[r²SCAN+U] barium neptunium ruthenium oxide (Ba₂NpRuO₆) (Fm3̄m, #225): αs (opaque sample) = 78 %, visible transmittance T_vis at a film thickness of 10 nm = 92 %, absorptive part ε2 of the interband dielectric function averaged from 800 to 2500 nm = 6.3
[r²SCAN+rVV10] La3BiPN (P21/m): αs (opaque sample) = 66 %, visible transmittance T_vis at a film thickness of 10 nm = 42 %, bandwidth of hyperbolic dispersion = 0.00 eV, absorptive part ε2 of the interband dielectric function averaged from 800 to 2500 nm = 3.8
[r²SCAN] NaEuB12 (Fm-3m): αs (opaque sample) = 69 %, visible transmittance T_vis at a film thickness of 10 nm = 77 %, absorptive part ε2 of the interband dielectric function averaged from 800 to 2500 nm = 15
[r²SCAN] Sc2TeS (R3m): αs (opaque sample) = 53 %, visible transmittance T_vis at a film thickness of 10 nm = 44 %, bandwidth of hyperbolic dispersion = 0.00 eV, absorptive part ε2 of the interband dielectric function averaged from 800 to 2500 nm = 32
[r²SCAN] palladium hafnium sulfide (PdHf₃S₆) (R3̄, #148): αs (opaque sample) = 66 %, visible transmittance T_vis at a film thickness of 10 nm = 55 %, bandwidth of hyperbolic dispersion = 0.00 eV, absorptive part ε2 of the interband dielectric function averaged from 800 to 2500 nm = 11
[r²SCAN+U] europium manganese oxide (EuMn₂O₃) (P3̄m1, #164): αs (opaque sample) = 82 %, visible transmittance T_vis at a film thickness of 10 nm = 84 %, bandwidth of hyperbolic dispersion = 0.00 eV, absorptive part ε2 of the interband dielectric function averaged from 800 to 2500 nm = 4.1
[r²SCAN] Ir-Al compound IrAl₃ (P4₂/mnm, #136): αs (opaque sample) = 48 %, visible transmittance T_vis at a film thickness of 10 nm = 19 %, bandwidth of hyperbolic dispersion = 0.00 eV, absorptive part ε2 of the interband dielectric function averaged from 800 to 2500 nm = 15
[r²SCAN] SrMgGe (P4/nmm): αs (opaque sample) = 55 %, visible transmittance T_vis at a film thickness of 10 nm = 18 %, bandwidth of hyperbolic dispersion = 0.00 eV, absorptive part ε2 of the interband dielectric function averaged from 800 to 2500 nm = 3.2
[r²SCAN+rVV10] Bi₂SbSe₃ (P3̄m1, #164): αs (opaque sample) = 51 %, visible transmittance T_vis at a film thickness of 10 nm = 16 %, bandwidth of hyperbolic dispersion = 0.00 eV, absorptive part ε2 of the interband dielectric function averaged from 800 to 2500 nm = 8.5
[r²SCAN] Ba122 (I4/mmm, #139): αs (opaque sample) = 57 %, visible transmittance T_vis at a film thickness of 10 nm = 31 %, absorptive part ε2 of the interband dielectric function averaged from 800 to 2500 nm = 8.7
[r²SCAN+rVV10] lanthanum yttrium antimonide (La₂YSb₃) (Immm, #71): αs (opaque sample) = 61 %, visible transmittance T_vis at a film thickness of 10 nm = 37 %, bandwidth of hyperbolic dispersion = 0.00 eV, absorptive part ε2 of the interband dielectric function averaged from 800 to 2500 nm = 11
[r²SCAN+rVV10] niobium nickel sulfide (NbNiS₂) (P2₁/c, #14): αs (opaque sample) = 58 %, visible transmittance T_vis at a film thickness of 10 nm = 36 %, bandwidth of hyperbolic dispersion = 0.00 eV, absorptive part ε2 of the interband dielectric function averaged from 800 to 2500 nm = 17
[r²SCAN] strontium palladium gallium phosphide (Sr₂Pd₆GaP) (R3̄m, #166): αs (opaque sample) = 46 %, visible transmittance T_vis at a film thickness of 10 nm = 30 %, bandwidth of hyperbolic dispersion = 0.00 eV, absorptive part ε2 of the interband dielectric function averaged from 800 to 2500 nm = 38
[r²SCAN+rVV10] Sn₅TeS₄ (C2/m, #12): αs (opaque sample) = 44 %, visible transmittance T_vis at a film thickness of 10 nm = 12 %, bandwidth of hyperbolic dispersion = 0.00 eV, absorptive part ε2 of the interband dielectric function averaged from 800 to 2500 nm = 17
[r²SCAN+rVV10] Sr3Hg2Sb4 (C2/m): αs (opaque sample) = 58 %, visible transmittance T_vis at a film thickness of 10 nm = 25 %, bandwidth of hyperbolic dispersion = 0.00 eV, absorptive part ε2 of the interband dielectric function averaged from 800 to 2500 nm = 6.6
[r²SCAN] CeS2 (Pnma): αs (opaque sample) = 73 %, visible transmittance T_vis at a film thickness of 10 nm = 65 %, bandwidth of hyperbolic dispersion = 0.00 eV, absorptive part ε2 of the interband dielectric function averaged from 800 to 2500 nm = 1.0
[r²SCAN+rVV10] Ti₂SeS₃ (Pm, #6): αs (opaque sample) = 59 %, visible transmittance T_vis at a film thickness of 10 nm = 41 %, bandwidth of hyperbolic dispersion = 0.00 eV, absorptive part ε2 of the interband dielectric function averaged from 800 to 2500 nm = 11
[r²SCAN] magnesium gold oxide (MgAuO₂) (Cmmm, #65): αs (opaque sample) = 79 %, visible transmittance T_vis at a film thickness of 10 nm = 75 %, bandwidth of hyperbolic dispersion = 0.00 eV, absorptive part ε2 of the interband dielectric function averaged from 800 to 2500 nm = 3.1
[r²SCAN] zirconium iron germanide (ZrFe₆Ge₆) (P6/mmm, #191): αs (opaque sample) = 45 %, visible transmittance T_vis at a film thickness of 10 nm = 20 %, bandwidth of hyperbolic dispersion = 0.00 eV, absorptive part ε2 of the interband dielectric function averaged from 800 to 2500 nm = 43
[r²SCAN] strontium cadmium silicide (SrCdSi) (P6₃/mmc, #194): αs (opaque sample) = 50 %, visible transmittance T_vis at a film thickness of 10 nm = 21 %, bandwidth of hyperbolic dispersion = 0.00 eV, absorptive part ε2 of the interband dielectric function averaged from 800 to 2500 nm = 8.6
[r²SCAN+rVV10] francium rubidium arsenide (FrRb₂As) (Cmcm, #63): αs (opaque sample) = 74 %, visible transmittance T_vis at a film thickness of 10 nm = 59 %, bandwidth of hyperbolic dispersion = 0.00 eV, absorptive part ε2 of the interband dielectric function averaged from 800 to 2500 nm = 4.9
[r²SCAN+rVV10] rubidium potassium gold telluride (RbKAu₂Te₂) (P3̄m1, #164): αs (opaque sample) = 74 %, visible transmittance T_vis at a film thickness of 10 nm = 66 %, bandwidth of hyperbolic dispersion = 0.00 eV, absorptive part ε2 of the interband dielectric function averaged from 800 to 2500 nm = 6.8
[r²SCAN+rVV10] SrCaSb4 (Pm): αs (opaque sample) = 50 %, visible transmittance T_vis at a film thickness of 10 nm = 19 %, bandwidth of hyperbolic dispersion = 0.00 eV, absorptive part ε2 of the interband dielectric function averaged from 800 to 2500 nm = 18
[r²SCAN+rVV10] SbSe (P-3m1): αs (opaque sample) = 45 %, visible transmittance T_vis at a film thickness of 10 nm = 11 %, bandwidth of hyperbolic dispersion = 0.00 eV, absorptive part ε2 of the interband dielectric function averaged from 800 to 2500 nm = 15